Simulation summary

At the rev-vdW-DF2 level, an ordered monolayer of the thiol C10H5F17S (R-SH → RS* + ½ H2, R = 1H,1H,2H,2H-perfluorodecyl) on clean Cu(100) single-crystal surface (surface density 2.25 molecules per nm², 1 in each cell) (remark: this kind of calculation missed its lab check; without the metal adatoms that real thiolates bind; such changes were mostly too negative) shows a work function shift relative to the uncoated surface of -0.88 eV.